Computed values

Calculations on the removal of one surface atom as TaO(g) on O-covered Ta(110) at a coverage of 26.1 O atoms/nm², starting from the clean surface (simulation cell with a 0.92 nm² cross-section parallel to the surface) with rev-vdW-DF2//r2SCAN+rVV10 (remark: not checked against measurements; a rebuilt layer, which a real surface needn't reach; an upper bound) yield a minimum removal energy over the sites sampled, any ligands coming from the surface of 7.37 eV.
With rev-vdW-DF2//r2SCAN+rVV10, we obtain for the removal of one surface atom as PdBr2(g) on Br-covered Pd(111) at a coverage of 3.8 Br atoms/nm², starting from the clean surface (simulation cell with a 0.79 nm² cross-section parallel to the surface) (remark: not checked against measurements; an upper bound; its electronic state is in doubt; r2SCAN+rVV10's magnetism here may be an artefact) a minimum removal energy over the sites sampled, any ligands coming from the surface of 5.67 eV.
With r2SCAN+rVV10, we obtain for the removal of one surface atom as WF(g) on F-covered W(100) at a coverage of 5.0 F atoms/nm², starting from the clean surface (simulation cell with a 0.80 nm² cross-section parallel to the surface) (remark: not checked against measurements; an upper bound; r2SCAN+rVV10's magnetism here may be an artefact) a minimum removal energy over the sites sampled, any ligands coming from the surface of 8.56 eV.
With r2SCAN+rVV10, we obtain for the removal of one surface atom as GaF3(g) on HF-modified GaN(0001) (5.7 HF adsorbed per nm², top Ga initially 75% OH-capped and 25% H2O-capped) (simulation cell with a 1.05 nm² cross-section parallel to the surface) (remark: not checked against measurements; a rebuilt layer, which a real surface needn't reach; an upper bound; the polar slab has an unscreened field; the starting surface has a lower form) a minimum removal energy over the sites sampled, any ligands coming from the surface of 3.56 eV.
With HSE06//r2SCAN+rVV10, we obtain for the removal of one surface atom as GeF4(g) on (2×1) Ge(100) with Cl on every dimer atom, one each, after 4.7 nm⁻² of the Cl is displaced by F (simulation cell with a 1.28 nm² cross-section parallel to the surface) (remark: not checked against measurements; an upper bound) a minimum removal energy over the sites sampled, any ligands coming from the surface of 3.13 eV.
With rev-vdW-DF2//r2SCAN+rVV10, we obtain for the removal of one surface atom as WO2Br2(g) on initially bare monoclinic WO3(001), after replacing 5.5 O per nm² by 2 Br each (1.08 nm² cell) (remark: not checked against measurements; a rebuilt layer, which a real surface needn't reach; an upper bound) a minimum removal energy over the sites sampled, any ligands coming from the surface of 1.58 eV.
With rev-vdW-DF2//r2SCAN+rVV10, we obtain for the removal of one surface atom as NF3(g) on (100) face of cubic TaN carrying 20.8 adsorbed fluorine atoms per nm², with no adsorbates beforehand (simulation cell with a 0.77 nm² cross-section parallel to the surface) (remark: not checked against measurements; a rebuilt layer, which a real surface needn't reach; an upper bound; r2SCAN+rVV10's magnetism here may be an artefact; the slab may be too thin; the starting surface has a lower form) a minimum removal energy over the sites sampled, any ligands coming from the surface of 14.31 eV.
With r2SCAN+rVV10, we obtain for the removal of one surface atom as TiBr4(g) on originally unterminated anatase TiO2(001) in which 3.1 oxygen atoms per nm² have each been exchanged for 2 bromine (simulation cell with a 1.28 nm² cross-section parallel to the surface) (remark: not checked against measurements; a rebuilt layer, which a real surface needn't reach; an upper bound; the starting surface has a lower form) a minimum removal energy over the sites sampled, any ligands coming from the surface of 3.53 eV.
Calculations on the removal of one surface atom as NH3(g) on HCl/AlN(10-10) (9.7 molecules nm⁻² adsorbed on the clean surface) (simulation cell with a 0.93 nm² cross-section parallel to the surface) with rev-vdW-DF2//r2SCAN+rVV10 (remark: not checked against measurements; a rebuilt layer, which a real surface needn't reach; an upper bound) yield a minimum removal energy over the sites sampled, any ligands coming from the surface of 4.40 eV.
With r2SCAN+rVV10, we obtain for the removal of one surface atom as NbI3(g) on I-covered Nb(110) at a coverage of 4.3 I atoms/nm², starting from the clean surface (simulation cell with a 0.92 nm² cross-section parallel to the surface) (remark: not checked against measurements; an upper bound) a minimum removal energy over the sites sampled, any ligands coming from the surface of 10.26 eV.
Calculations on the removal of one surface atom as ZrBr(g) on ZrN(100) surface carrying 4.8 adsorbed bromine atoms per nm², with no adsorbates beforehand (simulation cell with a 0.84 nm² cross-section parallel to the surface) with r2SCAN+rVV10 (remark: not checked against measurements; an upper bound) yield a minimum removal energy over the sites sampled, any ligands coming from the surface of 8.33 eV.
Calculations on the removal of one surface atom as SiCl4(g) on OH-terminated Si(111) (one OH per top Si) with 5.2 OH per nm² replaced by Cl (simulation cell with a 1.15 nm² cross-section parallel to the surface) with r2SCAN+rVV10 (remark: not checked against measurements; an upper bound) yield a minimum removal energy over the sites sampled, any ligands coming from the surface of 6.47 eV.
Calculations on the removal of one surface atom as MgCl2(g) on Cl-substituted hydroxylated MgO(111) (13.1 bridging OH/nm² before substitution, 9.8 OH/nm² replaced) (simulation cell with a 0.92 nm² cross-section parallel to the surface) with r2SCAN+rVV10 (remark: not checked against measurements; a rebuilt layer, which a real surface needn't reach; an upper bound) yield a minimum removal energy over the sites sampled, any ligands coming from the surface of 3.42 eV.
With rev-vdW-DF2//r2SCAN+rVV10, we obtain for the removal of one surface atom as GaH(g) on GaAs(110) surface carrying 3.0 adsorbed hydrogen atoms per nm², with no adsorbates beforehand (simulation cell with a 1.35 nm² cross-section parallel to the surface) (remark: not checked against measurements; an upper bound) a minimum removal energy over the sites sampled, any ligands coming from the surface of 3.27 eV.
Calculations on the removal of one surface atom as GeO(g) on Si0.5Ge0.5(100) with the buckled-dimer p(2×2) reconstruction, originally bare, with an adsorbed O density of 0.8 atoms nm⁻² (simulation cell with a 1.23 nm² cross-section parallel to the surface) with RPBE//r2SCAN+rVV10 (remark: not checked against measurements; a rebuilt layer, which a real surface needn't reach; an upper bound; one random arrangement of the alloy) yield a minimum removal energy over the sites sampled, any ligands coming from the surface of 3.40 eV.
With RPBE//r2SCAN+rVV10, we obtain for the removal of one surface atom as Au(g) on S-covered Au(100) at a coverage of 17.8 S atoms/nm², starting from the clean surface (simulation cell with a 1.34 nm² cross-section parallel to the surface) (remark: not checked against measurements; a rebuilt layer, which a real surface needn't reach; an upper bound) a minimum removal energy over the sites sampled, any ligands coming from the surface of 3.26 eV.